r²SCAN with HSE06 band edges run on 4H-SiC, gold atom occupying a silicon lattice site (Au(Si)), substitutional site 2b, coordination number 4 with C ligands, mean bond length at the site 1.89 Å (remark: spin-orbit coupling matters here, and is left out; less sure for a partly filled d or f shell; the host's gap may be too narrow) finished: transition level above valence band (-1/-2) = 2.35 eV, transition level below conduction band (-1/-2) = 0.79 eV
r²SCAN on r²SCAN+rVV10 geometries run on dehydrated amorphous SiO2 with strained, exposed Si sites and 1.4 free OH/nm², surface Si atom (bonded to 3 O, and to O of the adsorbate; 1.0 Å below the adsorbate-free surface's top heavy atom) beside reacted acetic acid (split into C2H3O2 (on Si) and H (on O)), at a coverage of 0.69/nm² (remark: one small patch, and a learned potential made the glass; the surface is metastable, as it has a lower form; other products may be lower) finished: Bader charge of Si (ground state) = 3.22 e, Bader charge of Si (with the core hole, counting its charge) = 3.45 e
HSE06-D3(BJ)//r²SCAN+rVV10 run on bare alpha-Fe2O3(01-12), reaction Fe* + Hacac(g) → Fe(acac)* + H* (on O) at a top Fe atom (originally bonded to 5 O), periodic surface cell, 1.35 nm² in area (remark: not checked against measurements) finished: reaction energy of the ligand's uptake = -2.11 eV
PBEsol on HSE06 geometries run on α-Al2O3 (R-3c), C on O's site, charge +1, spin 1/2, about C1 symmetry, nucleus: Al with 5 O at 1.81 to 2.06 Å, 2.41 Å from the atom with the most spin (remark: this charge is never the stable one) finished: quadrupole coupling eQVzz/h of ²⁷Al = 5.47 MHz, net spin on the atom (in its Voronoi cell) = 0.040 electrons
DFT (r2SCAN) run on Cu2O (Pn-3m, No. 224), hydrogen–hydrogen complex (H(i)–H(i)), charge 0, C1 symmetry, local vibrational mode: the 6th highest of 6 found about its light atoms, mostly of atoms other than the defect's H and H, in a phonon gap (remark: its lab check passed, but had no case like this; the structure may be metastable in r2SCAN; the defect has a further local mode, which wasn't calculated) finished: harmonic wavenumber = 392 cm-1, harmonic wavenumber (D in place of H at both of the defect's H) = 377 cm-1, harmonic wavenumber (¹⁸O in place of ¹⁶O at an O 0.98 Å from the defect's H) = 381 cm-1
PBE0-D4//rev-vdW-DF2 run on solid Mo(C9H14Si)2 (C9H14Si has SMILES C[Si](C)(C)c1ccccc1), molecular crystal, space group P212121, 4 formula units per primitive cell, hypothetical packing copied from the Cr analogue (remark: the same calculation in rev-vdW-DF2 missed its lab check on differences between like compounds) finished: static sublimation energy (no vibrations) = 112.9 kJ/mol, sublimation enthalpy at 298 K (estimated as the static energy minus 2RT) = 108.0 kJ/mol, D4 dispersion part of the static sublimation energy = 131.0 kJ/mol
DFT (r2SCAN) run on amorphous In-Ga-Zn oxide (In:Ga:Zn = 2:1:1), O atom (bonded to 2 In, 1 Ga and 1 Zn; 3.59 Å from the defect) at an O vacancy holding two H (charge 0; as two H on metals; the missing O was bonded to 3 In and 1 Zn; nearest metals In at 2.0 Å, In at 2.2 Å, In at 2.3 Å, Zn at 3.1 Å and Ga at 3.6 Å) (remark: such values missed their lab check; a learned potential made the glass) finished: quadrupole coupling C_Q of ¹⁷O = -1.22 MHz, field-gradient asymmetry η = 0.69
rev-vdW-DF2 run on surface reaction SiF2CH3_ads → CH3_ads + SiF2_ads on C54 TiSi2(111), Si termination (remark: this method missed its lab check) finished: activation barrier from the adsorbed reactant = 0.74 eV
harmonic transition-state theory on r²SCAN+rVV10//rev-vdW-DF2 run on reaction W((CH3)3CN)* → W(CH3C(CH2)(CH3)N)* + H* on W(110) (remark: the same calculation in rev-vdW-DF2 missed its lab check on barriers; the barrier may be far too high, as the path may not begin at the reactant's lowest pose) finished: log10 of the backward rate constant in s⁻¹ (300 °C, per site at unit coverages) = -1.3
B3LYP-D4/C-PCM run on third saddle point along the reaction coordinate for Si–O cleavage by HF2⁻ in water (SiO2 modeled as a Si(OSiH3)2(OH)-OSiH3 cluster), 3 further explicit waters, etchant at 1 mol/L, associative path; at this point: Si-O breaks finished: Si-O distance (bond to the leaving group) = 2.206 Å, magnitude of the imaginary frequency = 103 cm-1
BEEF-vdW on rev-vdW-DF2 geometries run on bare monoclinic WO3(001), ordered monolayer of the carboxylic acid C5H10O2 (R-COOH → RCOO* + H*, R = butyl, H* on a surface anion) (remark: this kind of calculation missed its lab check; at one density or more, protons moved, so the layer isn't quite the equation's product) finished: packing density with the lowest energy per molecule (out of 1.84 and 3.69) = 1.84 molecules/nm²
r²SCAN+rVV10 run on substitutional Pd on the W site in freestanding 2H-WS2 monolayer finished: most stable charge with Fermi level in mid gap = 0.00 e
DFT (r2SCAN) run on Al-terminated C2/m CuAl(001) with 15.8 O atoms per nm², deposited at random and annealed, mean of 2 samples, cut with its top layer 0.22 Å above the next (Al) layer, termination variant 1, 146 Å² surface cell, cell with β = 125° (remark: not checked against measurements; the bare face reconstructs in this cell) finished: fraction of reflected electrons that keep their in-plane wavevector = 0.60, fraction of electrons reflected into another band = 0.47
PBEsol on HSE06 geometries run on β-Si3N4, magnesium–vacancy complex (Mg(Si)–V(N)), charge -2, spin 1/2, on the N site with 3 Si at a mean 1.73 Å, about Cs symmetry, nucleus: N with 3 Si at 1.72 to 1.78 Å, 4.5 Å from the atom with the most spin finished: isotropic ¹⁴N hyperfine coupling a = 35.0 MHz, axial ¹⁴N hyperfine coupling b (A∥ = a + 2b) = 3.67 MHz, quadrupole coupling eQVzz/h of ¹⁴N = -2.06 MHz, net spin on the atom (in its Voronoi cell) = 0.083 electrons
r²SCAN+rVV10 run on thiophene adsorbed on amorphous HfO2 with 6.7 OH per nm², coverage 0.84 × 10¹⁴ cm⁻², molecular state (remark: one small patch, and a learned potential made the glass) finished: shortest bond from adsorbate S to surface Hf = 3.23 Å
PBE0-D3(BJ)//ωB97X-D3(BJ) run on gas-phase dissociative electron attachment e⁻ + TiCl3(OPh) → TiCl3 + OPh⁻ (remark: not checked against measurements) finished: thermochemical threshold energy at 0 K = 1.01 eV